First-principles data

DFT-PBEsol gives RuKTeO6 (space group P312, no. 149) (remark: not the ground state) a transverse sound velocity vt of the polycrystalline aggregate of 2.403 km s⁻¹ and a Debye temperature derived from elastic moduli of 320.2 K.
DFT-r2SCAN predicts that a neutral Sn vacancy defect in Ag-Au-Sn compound AgAu3Sn (space group C2/c, no. 15) (30-atom cell, from the pure elements) (remark: doubtful: this method may have relaxed the cell to another structure than the given one) has an E_f of 0.8 eV.
DFT-HSE06 predicts that the (010) surface of GaAlNSb (space group Cc) (7.5 Å film) has a computed band gap of 1.2 eV.
r²SCAN+SOC gives the (11-20) surface of Ag3Te (space group P63/mmc) (9.2 Å film) a D(E) averaged from about 0.2 eV below to about 0.2 eV above EF of 0.248 states/eV per atom.
PBEsol+D3(BJ) predicts that the Ga5PAs2Sb2 (010) surface (space group Cm, no. 8) (4.1 Å film) has an electron affinity of 3.6 eV.
DFT-r2SCAN gives a N dopant on an O site (site 3 of 8) in niobium titanium oxide NbTi3O8 (space group Cm, no. 8) (1 in 24) a substitution energy of 2.5 eV.
PET-OMat-S (machine-learned potential) gives a W dopant on a Ta site in hafnium tantalum selenide HfTaSe (space group P4/nmm, no. 129) (1 in 8) (remark: doubtful: it includes the strain energy of another functional's geometry) a substitution energy of 0.2 eV.
DFT-HSE06 predicts that ZrHfSi2Se8 (space group I-4, no. 82) has an atomic volume of 22 Å^3/atom.
DFT-HSE06 gives a slab model of the (100) surface of lutetium iron germanide LuFe4Ge2 (about 10 Å thick, with Pb for the outermost Ge) a computed band gap of 0.0 eV.
DFT-r2SCAN gives In8Cu2Li2As3PS8 (space group Pm, no. 6) (remark: doubtful) a hole effective mass (harmonic mean over directions) of 0.333 m₀.
DFT (LDA) predicts that a Cl dopant on a S site (1-fold site) in PbN2S2 (space group P2_12_12_1, no. 19) (1 in 16) (remark: doubtful: the cell isn't fully relaxed) has a substitution energy of 0.7 eV.
DFT-r2SCAN gives Hg3MgS3Se (space group R3m, no. 160) a lattice constant a of 4.192 Å, a unit cell dimension c of 41.01 Å, a ρ of 6.396 g/cc, an average nearest-neighbor distance ⟨dNN⟩ of 2.535 Å and a minimum nearest-neighbour distance of 2.451 Å.
SevenNet-l3i5 (machine-learned potential) gives the (10-10) face of Ca-Y compound CaY3 (space group P6_3/mmc, no. 194) (12.6 Å film) an E_surf of 0.4 J m⁻².
DFT-HSE06 gives the (11-20) face of magnesium mercury zinc sulfide Mg2HgZnS4 (space group P3m1, no. 156) (6.0 Å film) an E_surf of 0.5 J m⁻².
r²SCAN+SOC predicts that the Ca-Sc-Pt-Ga compound CaScPt2Ga2 (space group P-3m1, no. 164) has a D(E) averaged from about 0.2 eV below to about 0.2 eV above EF of 0.496 states/eV per atom.
HSE12s gives a neutral Al-on-As antisite defect (site 2 of 2) in Al2GaN2As (space group P1, no. 1) (24-atom cell) a D(E) averaged from about 0.4 eV below to about 0.4 eV above EF of 0.066 states/eV per atom.
DFT-PBEsol gives the barium lead chromium oxide BaPbCr2O8 (space group I-4, no. 82) a computed band gap of 2.2 eV.
DFT-HSE06 predicts that a neutral As-on-Mg antisite defect in magnesium palladium arsenide Mg2Pd3As2 (space group C2/m, no. 12) (28-atom cell) has a D(E) averaged from about 0.4 eV below to about 0.4 eV above EF of 0.296 states/eV per atom.
DFT (LDA) gives CdRbSbBr5Cl (space group P1, no. 1) (remark: doubtful: it includes the strain energy of another functional's geometry) a formation enthalpy of -1.2 eV per atom.
EAM (force field) predicts that TaAg5Pt3 (space group Imm2) has a Hill-averaged shear modulus GH of 28.03 GPa, a Hill-averaged Young's modulus of 77.79 GPa, a frequency of the highest optical mode at Γ in the computed cell of 178.9 1/cm, a VRH Poisson's ratio of 0.388, a longitudinal sound velocity vl (polycrystalline) of 3.197 km s⁻¹ and a transverse sound velocity vt of the polycrystalline aggregate of 1.369 km s⁻¹.
WC predicts that SrGaTaO5 (space group C2/c) has an electron effective mass of 0.66 m₀.
DFT-r2SCAN predicts that a Cd dopant on an Ag site in Ag-Cu-Al compound AgCu4Al3 (space group Pmma, no. 51) (1 in 4) has a lattice constant a of 8.554 Å, a b-axis length of 5.568 Å, a unit cell dimension c of 4.499 Å, an average distance from the dopant site to its 12 nearest neighbors of 2.733 Å and a relative change in volume per atom of 0.726 %.
PET-OMAD-S (machine-learned potential) predicts that Sc2ZrTi3Nb2C8 (space group C2/m) has a K0 of 243 GPa.
optB88-vdW predicts that a Zr dopant on a Ta site in calcium lanthanum tantalum oxide Ca2LaTaO6 (space group R-3, no. 148) (1 in 7) (remark: doubtful: the moment doesn't fit the electron count, so bands are partly filled on this k-mesh) has a total spin moment per cell of 0.879 μ_B and a maximum site-projected spin moment of 0.072 μ_B.